First-principles data

When hexagonal Sc6RhTe2 (scandium rhodium telluride) (P-62m, no. 189) is calculated with r2SCAN, the net magnetic moment is 0.11 μB/atom.
When tetragonal ordered Hf0.5Ti1.5Rh (P4mm, no. 99) is calculated with r2SCAN, the shear modulus is 80.8 GPa, the Young's modulus is 209 GPa, the Poisson ratio is 0.29, the density is 9.10 g/cm³, the hydrostatic bulk modulus is 167 GPa and the universal anisotropy index is 0.16.
When monoclinic PaLi3Br2Cl6 (C2/m, no. 12) is calculated with r2SCAN with spin–orbit coupling, the r2SCAN gap with the coupling is 1.18 eV.
When tetragonal Pt-In-Ga compound Pt9In2Ga (P4/mmm, no. 123) is calculated with r2SCAN, the interband ε2 (0.5 eV) is 29, the interband ε2 (0.75 eV) is 27, the interband ε2 (1 eV) is 28, the interband ε2 (1.25 eV) is 24, the interband ε2 (1.5 eV) is 26 and the interband ε2 (2 eV) is 40.
When ZrMnSi2 (Pbam) is calculated with r2SCAN, the nearest neighbours (Si–Si) is 2.35 Å, the nearest neighbours (Mn–Si) is 2.40 Å and the nearest neighbours (Zr–Si) is 2.74 Å.
When tetragonal Pt-Cu-Al compound Pt6Cu2Al (P4_2/mnm, no. 136) is calculated with r2SCAN, the electrons per atom (filled shells, Pt 5d) is 9.0, the band centre from the Fermi level (filled shells, Pt 5d) is -3.37 eV, the electrons per atom (filled shells, Cu 3d) is 9.7, the band centre from the Fermi level (filled shells, Cu 3d) is -2.50 eV, the electrons per atom (filled shells, Al 3p) is 2.2 and the band centre from the Fermi level (filled shells, Al 3p) is -4.89 eV.
We ran r2SCAN on Ca2Ge (Pnma) and found that its bulk over shear modulus is 1.62, its longitudinal sound speed is 4.79 km/s, its transverse sound speed is 2.79 km/s, its mean sound speed is 3.09 km/s, its Debye temperature is 304 K and its minimum lattice thermal conductivity is 0.63 W/(m K).
We ran r2SCAN on orthorhombic Ni-Zn compound NiZn6 (Cmcm, no. 63) and found that its elastic constant (C11) is 167 GPa, its elastic constant (C12) is 67.5 GPa, its elastic constant (C13) is 79.4 GPa, its elastic constant (C22) is 146 GPa, its elastic constant (C23) is 79.7 GPa and its elastic constant (C33) is 139 GPa.
When monoclinic CuBr2·4H2O (P2_1/c, no. 14) is calculated with r2SCAN+rVV10, the net magnetic moment is 0.00 μB/atom.
We ran r2SCAN on orthorhombic GaAg2SbS4 (Pmn2_1, no. 31) and found that its energy above hull is 62 meV/atom, its cohesive energy is 3.25 eV/atom, its density is 4.80 g/cm³ and its formation energy with spin-orbit coupling is -0.383 eV/atom.
We ran HSE06 on monoclinic RbK5Br6 (rubidium potassium bromide) (C2/m, no. 12) and found that its computed least direct gap is 5.64 eV, its computed band gap with spin-orbit coupling is 5.47 eV and its computed least direct gap with spin-orbit coupling is 5.47 eV.
When orthorhombic La-Fe-Al compound LaFe6Al6 (Immm, no. 71) is calculated with r2SCAN, the resistivity times mean free path along worst axis is 28.2 ×10⁻¹⁶ Ω m² and the spin polarisation of current is 48 %.